Relaxed structures from a DFT study of interstitial F near the interface of amorphous Al2O3 on amorphous InGaZnO4

They can include metastable forms and reference structures, such as a clean host or a free molecule. Learned potentials proposed many of the starting structures, and made any amorphous part.

A periodic cell (Al104FGa40In40O316Zn40, charge -1), relaxed in HSE06:
541
Lattice="11 11 0 -11 11 0 0 0 25.6374" pbc="T T T"
O -3.422 9.461 0.246
O 7.579 9.464 0.221
O 0.262 9.904 0.243
O 0.263 20.897 0.216
Ga -2.699 3.734 0.289
Ga -2.702 14.752 0.306
In 2.587 3.94 0.485
In 2.588 14.962 0.494
O -5.295 7.196 0.645
O 5.709 7.191 0.647
Zn -4.159 11.211 0.596
Zn 6.897 11.229 0.622
Zn -7.424 11.527 0.678
Zn 3.545 11.549 0.658
O -2.007 5.308 1.049
In -1.59 20.063 1.049
Ga -5.307 5.318 1.076
In -0.037 6.119 1.139
In -7.414 7.534 1.062
In 3.584 7.51 1.055
O 1.396 7.7 1.109
In -1.594 9.074 1.094
Ga -5.312 16.299 1.071
O -2.018 16.328 1.078
In -0.046 17.126 1.128
O 1.389 18.695 1.094
O -5.15 14.215 1.177
O 5.84 14.228 1.164
O 3.836 5.394 1.274
O 3.84 16.411 1.295
O -1.932 2.675 1.617
Zn -0.018 2.867 1.604
O -7.667 9.761 1.562
O 3.357 9.805 1.567
O -7.949 13.204 1.627
O 3.07 13.213 1.627
O -1.932 13.683 1.614
Zn -0.022 13.883 1.62
O 0.383 0.941 1.717
O 0.394 11.953 1.732
Zn -9.539 9.625 1.811
Zn 1.481 9.634 1.815
O 0.919 4.449 2.178
O -5.371 11.303 2.159
O 0.914 15.473 2.188
O 5.824 11.287 2.304
O -1.32 7.493 2.529
O 8.834 10.536 2.507
O -1.31 18.522 2.521
O -2.135 10.487 2.623
Ga -5.177 13.064 2.557
Ga 5.832 13.106 2.555
O -4.59 5.58 2.862
Zn -2.546 5.761 2.899
O -4.611 16.553 2.86
Zn -2.537 16.77 2.939
O -6.632 7.728 3.089
O 4.312 7.697 3.061
Ga -0.567 11.285 3.136
Ga 10.398 11.274 3.099
In -6.637 9.905 3.408
In 4.306 9.868 3.442
Ga -8.115 12.998 3.427
Ga 2.883 13.012 3.426
Zn -2.132 2.848 3.532
O 0.463 9.69 3.497
Zn -2.151 13.796 3.533
O 0.447 20.715 3.501
O 1.125 6.687 3.681
O 1.125 17.724 3.72
O -3.831 12.923 3.807
O 7.176 13.036 3.818
Ga 1.396 4.844 3.949
Ga -0.206 7.929 3.944
O -6.36 13.637 3.891
O 4.632 13.666 3.873
Ga -0.212 18.964 3.948
Zn -5.952 15.635 4.005
Zn 5.039 15.691 3.997
Ga 1.371 15.873 3.967
In 7.414 10.894 4.137
O -8.05 11.318 4.104
O 2.938 11.331 4.111
O -1.716 4.554 4.26
Zn 2.924 7.099 4.278
In 6.037 7.311 4.264
In -4.919 7.382 4.33
O -1.713 15.505 4.261
Zn 2.953 18.119 4.278
O 1.682 2.979 4.362
O 6.063 9.369 4.383
O -4.856 9.451 4.353
In -3.405 10.901 4.374
O 1.691 14 4.365
O -0.868 1.442 4.496
O -0.881 12.462 4.495
O 3.256 5.159 4.56
O 3.24 16.176 4.555
Zn 1.659 10.137 5.023
Zn -9.33 10.156 5.041
O -3.084 17.882 4.991
O -3.074 6.955 5.112
O 3.04 8.808 5.145
O -7.971 8.819 5.159
O 8.768 10.059 5.525
Ga -5.269 13.356 5.532
Ga 5.748 13.384 5.488
O -4.773 15.15 5.536
O 6.199 15.192 5.536
Zn 0.114 13.857 5.628
Zn 0.161 2.927 5.677
O -0.302 8.062 5.732
O -0.357 19.098 5.742
O -2.106 10.144 5.817
O 0.884 4.875 5.857
O 6.617 11.858 5.948
O 0.851 15.877 5.875
In -2.74 5.03 5.972
In -2.738 15.992 5.96
O -5.919 6.845 6.134
O 5.125 6.811 6.127
O -4.334 11.897 6.066
In 2.801 14.986 6.319
In 2.815 4.008 6.356
In 9.8 11.515 6.518
In -2.341 19.205 6.549
O -6.848 13.3 6.58
O 4.171 13.275 6.561
Zn 0.332 6.497 6.72
In -2.225 8.225 6.714
O -10.154 10.706 6.736
Zn 0.317 17.532 6.708
O 0.978 10.688 6.76
In 3.949 8.271 6.948
In -7.096 8.301 6.968
In -1.061 11.471 6.988
O -1.236 2.575 7.054
Zn -8.228 11.919 7.129
Zn 2.783 11.892 7.105
O 1.512 13.501 7.149
O -1.248 13.578 7.116
O 1.516 2.519 7.195
O -6.797 10.394 7.33
O 4.221 10.366 7.326
Zn -5.357 5.391 7.392
O -1.538 6.242 7.392
Zn -5.337 16.393 7.43
O -1.585 17.312 7.357
O 1.842 7.611 7.605
In 6.42 10.801 7.687
O 1.742 18.684 7.654
O -3.549 4.425 7.804
O 7.091 8.787 7.828
In -4.539 10.834 7.801
O -3.531 15.469 7.818
O -3.918 8.809 7.863
Ga 0.925 9.212 7.897
O 4.005 4.49 7.985
O 3.99 15.463 7.953
Ga 0.84 20.3 7.962
O 8.482 11.391 8.19
O -0.793 8.906 8.479
O -2.554 11.434 8.487
In 8.119 13.538 8.52
Ga 4.46 13.702 8.504
O 6.118 12.862 8.646
In -2.915 13.61 8.584
Ga -6.596 13.73 8.568
O -4.925 12.929 8.676
In 0.262 3.006 8.821
In 0.293 14.053 8.76
O -0.808 20.064 8.779
Zn -2.404 5.495 9.037
O 4.252 8.305 9.048
Zn -2.408 16.587 9.019
O -6.777 8.325 9.067
O -7.66 12.187 9.12
O 3.365 12.165 9.114
Ga -7.082 10.234 9.208
Ga 3.925 10.194 9.216
O -5.07 6.106 9.287
O 5.957 6.099 9.334
O -0.019 12.009 9.263
O 2.018 9.733 9.358
O -8.981 9.783 9.363
O -0.017 1.09 9.58
Zn 2.292 7.556 9.592
O -1.456 14.887 9.646
Zn 2.296 18.62 9.628
O -1.544 3.772 9.655
In -4.676 8.134 9.68
In 6.336 8.136 9.685
O 5.734 10.371 9.819
O -5.307 10.421 9.863
O 1.659 3.923 10.023
Ga -0.998 7.977 10.094
In 9.41 10.896 10.058
Zn 1.654 11.516 10.056
O 1.628 14.845 10.103
O -2.636 7.07 10.232
Zn -9.306 11.518 10.152
O 4.572 14.424 10.32
O -2.614 18.072 10.3
Ga -0.938 18.914 10.29
Ga 4.736 5.297 10.438
O 0.492 6.973 10.418
O -6.497 14.447 10.397
Ga 4.761 16.276 10.408
In -1.576 11.311 10.466
O 0.583 17.959 10.536
Zn 6.16 12.234 10.564
Zn -4.905 12.362 10.596
O 8.108 12.478 10.607
O -2.997 12.846 10.685
O 3.247 6.426 10.795
O 3.252 17.391 10.8
Ga 2.943 13.957 11.124
Ga 2.845 3.049 11.214
O -1.24 9.432 11.283
O -1.181 20.373 11.452
In 1.158 5.342 11.615
O -8.828 12.434 11.728
O 2.167 12.395 11.664
In -1.706 14.188 11.71
In 1.381 16.359 11.709
In -1.801 2.826 11.758
O -7.656 9.295 11.866
O 3.408 9.375 11.867
Zn -3.392 6.279 11.991
Ga -6.756 7.508 12.019
Ga 4.24 7.522 12.024
O -5.104 8.489 11.962
O 5.92 8.477 11.998
O -5.518 5.936 12.053
O 5.435 5.937 12.099
Zn -3.45 17.33 12.073
O -5.855 12.192 12.23
O 5.253 12.228 12.242
O -0.044 3.67 12.274
O -0.772 12.261 12.277
O -2.879 4.508 12.404
Zn -6.047 10.307 12.369
Zn 5.024 10.33 12.427
O 2.806 4.286 12.54
O -0.151 15.241 12.519
O 2.953 15.167 12.473
O -3.01 15.544 12.482
O -0.893 1.066 12.805
Ga 0.949 12.298 13.027
Ga 0.928 1.249 13.055
Ga -1.198 8.96 13.081
O -2.691 7.799 13.206
Ga 2.278 9.126 13.327
O -2.7 18.779 13.301
Ga -1.163 19.909 13.27
O 0.529 8.298 13.428
Ga -8.745 9.025 13.372
Zn 4.33 4.882 13.482
O 3.235 7.375 13.527
Zn 4.384 15.89 13.451
O 0.524 5.629 13.637
O 3.291 18.346 13.559
O 0.533 19.083 13.571
Ga -5.131 12.958 13.688
Ga 5.941 13.025 13.716
O -3.29 13.08 13.742
Ga -4.306 8.466 13.767
Ga 6.695 8.456 13.85
O 7.79 13.165 13.796
O -9.521 10.685 13.871
O 1.474 10.769 13.89
O -5.204 14.749 14.042
O 5.894 14.831 14.043
Al -3.234 4.046 14.071
Al 0.066 3.989 14.067
O -4.751 10.207 14.067
O 6.237 10.21 14.105
Al -3.354 14.979 14.117
O 1.001 2.504 14.345
Al -0.016 15.168 14.32
O 1.35 16.388 14.315
O 0.734 13.484 14.37
F -1.09 16.842 14.434
O -1.496 10.077 14.515
Al 0.611 6.991 14.652
O -1.558 3.8 14.845
O 9.538 9.914 14.756
In 9.307 12.032 14.818
In -1.762 12.213 14.896
O -1.694 14.512 14.934
O -3.522 5.588 15.028
Al 0.667 17.922 14.952
O -7.83 9.294 15.089
O 3.059 9.252 15.107
O -3.588 16.519 15.091
O -5.251 7.618 15.207
O 5.7 7.61 15.238
Al 3.611 7.521 15.339
O 4.139 16.713 15.318
O 4.103 5.711 15.363
Al -7.279 7.573 15.363
O -5.713 12.422 15.398
O 5.284 12.464 15.392
O -0.849 7.294 15.576
Al 1.888 10.449 15.646
Al -9.035 10.475 15.609
O 1.938 6.775 15.739
Al -4.806 10.935 15.677
Al 6.156 10.947 15.711
O 3.068 3.417 15.845
Al -5.166 5.678 15.804
O 2.984 14.395 15.778
Al 2.425 16.098 15.881
Al -5.198 16.721 15.879
Al -2.168 17.433 15.873
Al -1.222 9.045 15.975
O 2.09 17.986 16.033
Al 1.414 2.53 16.09
O 0.665 4.271 16.073
Al 2.442 5.061 16.095
Al -2.396 6.528 16.081
Al 1.314 13.503 16.122
O -0.591 18.346 16.117
O 7.799 11.33 16.245
O -2.847 8.311 16.328
O -3.181 11.32 16.27
O -8.72 12.016 16.303
O 2.2 12.002 16.298
O 0.449 15.162 16.26
O -2.829 19.155 16.259
Al -1.144 20.017 16.343
O 0.41 9.683 16.377
Al -6.405 13.765 16.411
Al 4.522 13.792 16.406
O 0.533 20.778 16.396
O -0.466 1.884 16.483
O -0.522 12.783 16.615
Al -1.174 3.589 16.66
O 5.525 9.734 16.806
O -5.449 9.773 16.799
Al -1.267 14.498 16.781
O -5.281 15.103 16.782
O 5.721 15.113 16.778
Al -4.524 8.222 16.936
Al 6.541 8.19 16.929
O -2.057 5.16 17.191
O 8.073 13.834 17.235
O -2.111 16.132 17.173
O -4.29 6.392 17.329
O -6.898 7.698 17.304
O 3.899 7.68 17.282
O -2.994 13.799 17.338
O -4.477 17.391 17.438
Al -3.725 4.344 17.608
Al -3.752 15.368 17.619
O -8.214 10.207 17.747
O 2.697 10.17 17.693
O 2.487 16.177 17.725
Al 4.163 9.315 17.834
Al -3.131 12.137 17.843
Al 7.879 12.188 17.782
O 2.495 5.225 17.863
Al -6.766 9.341 17.874
O -6.693 12.957 17.943
O 4.25 12.953 17.919
O 1.541 2.588 18.061
Al 0.942 9.584 18.09
Al -8.337 12.082 18.143
Al 2.597 12.051 18.146
O 1.502 13.554 18.073
Al 2.668 17.886 18.105
Al 1.059 20.632 18.065
Al 2.708 6.886 18.343
O -0.894 20.142 18.404
O -0.676 3.528 18.496
Al 1.12 15.31 18.526
Al -0.115 1.8 18.622
O 1.352 7.954 18.573
O -0.82 9.095 18.616
O 6.459 11.566 18.636
O -0.74 14.492 18.575
O 1.353 18.995 18.557
Al 1.144 4.312 18.651
O -4.287 8.486 18.72
O 6.769 8.525 18.706
O -4.546 11.507 18.685
O 9.31 11.844 18.75
Al -0.15 12.773 18.669
O -10.143 11.217 18.838
O -1.719 11.805 18.832
O 0.113 5.754 18.924
O 0.843 11.192 18.858
O 0.103 16.751 18.852
Al -3.804 6.783 19.147
Al -3.809 17.794 19.141
Al -1.55 5.055 19.212
Al -1.561 16.065 19.192
Al -0.321 18.444 19.183
O -3.549 4.756 19.32
O -2.069 6.835 19.333
Al -0.318 7.446 19.297
O -3.554 15.775 19.337
O -2.066 17.854 19.297
Al -5.883 12.527 19.489
Al 5.084 12.527 19.456
O 4.543 9.353 19.618
Al 9.469 10.317 19.612
O -6.451 9.374 19.653
Al -1.533 10.291 19.697
Al -4.634 9.956 19.826
Al 6.371 9.985 19.772
O 3.421 17.752 19.804
O 3.461 6.747 19.941
O -7.665 11.924 19.898
O 3.328 11.885 19.876
O 1.886 4.246 20.344
O -5.079 6.39 20.327
O 1.853 15.237 20.266
O 0.444 1.927 20.445
O 5.958 6.417 20.383
O 5.957 13.821 20.437
O -3.022 10.138 20.532
O 7.988 10.203 20.486
O 0.435 12.898 20.471
O -5.003 13.816 20.459
Al -6.208 7.755 20.675
Al 4.841 7.781 20.735
Al -10.037 11.21 20.708
Al 0.951 11.192 20.743
O -8.934 9.776 20.841
Al -4.834 15.642 20.79
Al 6.117 15.637 20.776
O -1.247 4.71 20.946
O 2.057 9.758 20.865
Al -7.256 10.5 20.934
Al 3.744 10.478 20.936
O -5.443 11.373 20.91
O 5.556 11.373 20.868
O -1.259 15.748 20.926
Al 2.913 16.496 20.927
O 0.068 18.518 20.932
O 0.091 7.477 21.023
O -0.56 21.356 21.042
Al 2.952 5.484 21.054
O -0.575 10.366 21.123
O 6.186 8.821 21.445
Al 1.286 14.033 21.433
Al 1.306 3.002 21.47
O -4.835 8.773 21.459
O 4.373 4.581 21.64
O 4.332 15.602 21.594
Al 0.018 16.823 21.742
Al 1.64 19.167 21.71
Al 0.05 5.778 21.811
Al 1.65 8.173 21.779
Al -4.396 12.676 21.82
Al 6.568 12.686 21.797
O -7.415 8.181 21.972
O 3.613 8.245 22.005
O 1.823 6.286 22.146
Al 7.583 9.645 22.109
O 1.784 17.278 22.051
Al -3.433 9.593 22.152
O 8.237 13.352 22.229
O -3.835 4.865 22.29
O -2.73 13.347 22.253
O -3.805 15.857 22.31
Al -2.155 4.197 22.38
Al -2.111 15.208 22.386
O -10.021 11.463 22.525
O -8.312 13.446 22.505
O 2.666 13.478 22.488
O 0.449 3.985 22.626
O 0.99 11.448 22.558
O 0.397 14.971 22.607
O -7.166 10.908 22.743
O 3.854 10.951 22.745
Al -0.406 21.228 22.841
Al -0.407 10.236 22.897
Al -6.859 14.367 22.908
Al 4.114 14.407 22.891
O -1.96 9.068 23.011
O 9.042 9.086 22.964
O -4.015 11.097 23.004
O 6.981 11.126 22.994
O -1.216 5.935 23.096
O -5.385 13.418 23.116
O 5.587 13.433 23.105
O -1.209 16.963 23.064
O 0.745 19.837 23.242
O 0.747 8.842 23.286
Al -8.55 11.841 23.304
Al 2.456 11.875 23.3
O -5.978 6.432 23.626
O 5.042 6.462 23.617
Al -6.86 7.897 23.601
Al 4.148 7.921 23.629
Al -4.427 5.758 23.709
Al -5.666 10.822 23.684
Al 5.339 10.841 23.709
Al -4.415 16.76 23.712
Al -1.721 18.476 23.741
Al -1.718 7.457 23.773
Al 8.68 12.71 23.839
Al -2.297 12.733 23.871
O -1.697 3.532 24.175
O -3.421 7.158 24.19
O -5.635 9.12 24.223
O 5.364 9.141 24.239
O -1.018 11.528 24.196
O 9.973 11.517 24.155
O -1.69 14.553 24.206
O -3.413 18.167 24.185
Al 0.089 3.916 24.312
Al 0.105 14.916 24.306
O -6.938 14.484 24.674
O 4.046 14.494 24.666
O 2.83 19.047 24.741
O 2.831 8.055 24.759
Al 1.037 8.391 25.015
O -8.86 11.527 24.965
O 2.138 11.538 24.96
Al -5.287 13.648 25.008
Al 5.703 13.669 24.998
Al 1.043 19.387 24.983
O -4.309 4.607 25.096
O -5.831 11.818 25.148
O -4.307 15.616 25.106
O 1 5.105 25.214
O -0.741 7.66 25.244
Al -4.443 8.219 25.185
Al 6.557 8.217 25.182
O 5.187 11.826 25.194
O -3.507 12.955 25.169
O 7.494 12.961 25.159
O 1.006 16.114 25.206
O -0.739 18.662 25.211
O 0.544 2.548 25.316
O 0.559 13.562 25.333
Al 0.428 0.725 25.481
Al 0.431 11.737 25.498
